r²SCAN gives the recoil ejection of GaF2 from the surface of amorphous InGaZnO4 bearing OH, reconstructed and then loaded with 6.9 HF per square nanometre (kick along the outward normal to the group GaF2 as a whole, which has 2 Ga-O bonds to the surface and whose Ga lies 1.08 Å below the highest atom, 1.16 nm² cell at 0 K) (remark: a learned potential made the glass; on a coarse k-mesh that may miss the band edges) a theoretical bandgap (E_g) of the slab model before recoil momentum is imparted of 2.10 eV.

RPBE//rev-vdW-DF2 gives the acetylacetonate complex Al(acac)(CH3) adsorbed on the Al-terminated (100) surface of NiAl (acac: acetylacetonate) (remark: the same calculation in rev-vdW-DF2 missed its lab check) an E_form using solid Al and CH4, H2O and H2 gases as references of 3.86 eV.

DD-r2SCAN predicts that carbon substituting for oxygen in ordered Hf0.5Zr0.5O2 in #7 (on the O site with 1 Hf + 2 Zr neighbours at a mean 2.11 Å, net spin 1 μB at charge +1 and 0 μB at charge 0, in a metastable form at charge +1) (remark: one charge is never the lowest (negative U); such values missed their lab check) has a reorganization energy in charge state +1, from the optimized geometry of charge state 0 of 1.15 eV, a HR factor, q = +1, starting at the q = 0 geometry of 29, an effective vibrational quantum ħΩ at charge +1 along the generalized coordinate Q between charge states +1 and 0 of 34 meV, a reorganization energy in charge state 0, from the optimized geometry of charge state +1 of 1.08 eV, a HR factor, q = 0, starting at the q = +1 geometry of 28 and an effective vibrational quantum ħΩ at charge 0 along the generalized coordinate Q between charge states +1 and 0 of 32 meV.

DD-r2SCAN gives Mg on Si's site next to interstitial H in beta-Si3N4 in P63/m (net spin 1 μB at charge 0 and 0 μB at charge -1, in a metastable form at charge 0) a (0/-) level relative to the valence band maximum of 1.06 eV and a (0/-) level's depth below the conduction band minimum of 5.89 eV.